K2NiF4-type Ba2ZrS4, positive charge carriers (holes) by r²SCAN + SOC (remark: The undoped crystal's own electrons and holes change the coefficient by 10 μV/K or more up to 10¹⁹ per cm³ at 900 K, and the second set's often at heavier doping and lower temperature too. Those values, of which some even have their sign reversed, hang on the gap, and on giving electrons and holes the same relaxation time. r2SCAN usually makes a gap too narrow. HSE06 gives these bands a gap of 1.35 eV) => thermopower S with 1e+18 carriers/cm³ at 600 K 708 μV/K, thermopower S with 1e+19 carriers/cm³ at 600 K 514 μV/K, thermopower S with 1e+20 carriers/cm³ at 600 K 320 μV/K, thermopower S with 1e+21 carriers/cm³ at 600 K 151 μV/K